Task: estimate the r2SCAN+U result for MnSO₄ (No. 62).
Answer: ratio of bulk modulus to shear modulus 1.99, longitudinal wave velocity 5.89 km s⁻¹, shear wave velocity 3.23 km s⁻¹, Debye sound velocity v_D 3.60 km s⁻¹, Debye temperature T_D 463 K and minimum lattice thermal conductivity 1.3 W/m-K

Task: estimate the DFT (r2SCAN) result for NbCaO₃ (No. 2).
Answer: ratio of bulk modulus to shear modulus 2.30, longitudinal wave velocity 6.90 km s⁻¹, shear wave velocity 3.62 km s⁻¹, Debye sound velocity v_D 4.05 km s⁻¹, Debye temperature T_D 512 K and minimum lattice thermal conductivity 1.4 W/m-K

Q: What does DFT (r2SCAN) give for InCr5S8 (P1)?
A: The ratio of bulk modulus to shear modulus is 1.57, the longitudinal wave velocity is 5.21 km s⁻¹, the shear wave velocity is 3.06 km s⁻¹, the Debye sound velocity v_D is 3.39 km s⁻¹, the Debye temperature T_D is 382 K and the minimum lattice thermal conductivity is 0.90 W/m-K.

Q: What does DFT (r2SCAN) give for CaNb2O3(PO4)2 (C2/c)?
A: The ratio of bulk modulus to shear modulus is 1.79, the longitudinal wave velocity is 6.72 km s⁻¹, the shear wave velocity is 3.80 km s⁻¹, the Debye sound velocity v_D is 4.22 km s⁻¹, the Debye temperature T_D is 532 K and the minimum lattice thermal conductivity is 1.4 W/m-K.

Task: estimate the DFT (r2SCAN) result for V₂PtBaO₈ (No. 147).
Answer: ratio of bulk modulus to shear modulus 1.30, longitudinal wave velocity 3.96 km s⁻¹, shear wave velocity 2.44 km s⁻¹, Debye sound velocity v_D 2.69 km s⁻¹, Debye temperature T_D 329 K and minimum lattice thermal conductivity 0.83 W/m-K

Q: What does r2SCAN+U give for Rb₂Mn₂S₃O₁₂ langbeinite?
A: The ratio of bulk modulus to shear modulus is 1.72, the longitudinal wave velocity is 5.03 km s⁻¹, the shear wave velocity is 2.88 km s⁻¹, the Debye sound velocity v_D is 3.19 km s⁻¹, the Debye temperature T_D is 394 K and the minimum lattice thermal conductivity is 1.0 W/m-K.

Task: estimate the DFT (r2SCAN) result for Ni₂B (No. 70) (remark: metallic, and in good metals electrons carry most of the heat).
Answer: ratio of bulk modulus to shear modulus 2.60, longitudinal wave velocity 7.12 km s⁻¹, shear wave velocity 3.59 km s⁻¹, Debye sound velocity v_D 4.02 km s⁻¹, Debye temperature T_D 586 K and minimum lattice thermal conductivity 1.9 W/m-K

Q: What does DFT (r2SCAN) give for In₂H₃P₃O₉ (No. 176)?
A: The ratio of bulk modulus to shear modulus is 1.46, the longitudinal wave velocity is 3.40 km s⁻¹, the shear wave velocity is 2.03 km s⁻¹, the Debye sound velocity v_D is 2.25 km s⁻¹, the Debye temperature T_D is 280 K and the minimum lattice thermal conductivity is 0.73 W/m-K.